Computed values

With r²SCAN+rVV10, we obtain for IrIn<sub>2</sub> in #140 a mean density of states in a window of roughly ±0.2 eV centred on E<sub>F</sub> of 0.449 states/eV per atom.

Calculations on the Sc<sub>4</sub>ZrRu<sub>5</sub>(110) surface in #123 (9.0 Å film) with HSE06 yield a mean density of states in a window of roughly ±0.2 eV centred on E<sub>F</sub> of 0.592 states/eV per atom.

With LDA, we obtain for the MnAl<sub>6</sub>Si<sub>2</sub>(10-10) surface in #189 (5.9 Å film) a mean density of states in a window of roughly ±0.2 eV centred on E<sub>F</sub> of 0.407 states/eV per atom and a highest spin moment of any atom of 1.374 μB.

Calculations on the (001) surface of NbWB in Cmcm (7.9 Å film) with HSE06 yield a mean density of states in a window of roughly ±0.2 eV centred on E<sub>F</sub> of 0.393 states/eV per atom.